DFT results

| Formula | System | Method | Remark | Bonded Ru–O distance [angstrom] | Shortest Ru-Ru bond distance [angstrom] | Longest Ru-Ru bond distance [angstrom] | Surface–adsorbate Ru–O bond length [angstrom] |
|---|---|---|---|---|---|---|---|
| (2×2)-O/Ru(0001) (0.25 ML, hcp hollow) | surface Ru atom (bonded to O and 9 Ru, and to O of the adsorbate; 1.1 Å below the adsorbate-free surface's top heavy atom) beside the adsorbed product of the step MeOH → OMe* + H* (MeOH dissociates at a bond to H), adsorbate coverage of 0.99 per nm² | r2SCAN+rVV10 | the product may have lower forms | 2.03 | 2.59 | 2.86 | 2.15 |